Simulation summary

Calculations on V_O + 2 H near the a-Al2O3/a-InGa3Zn2O8 interface (2.6 Å deep in a-InGa3Zn2O8, measured from interface 1) with HSE (remark: one site in one model; the passivant doesn't stay bonded at the defect; its depth differs with its charge; this method missed its lab check) yield an isotropic hyperfine coupling constant A_iso of the 67Zn nucleus with the most spin density, charge state +3 of 305.9 MHz.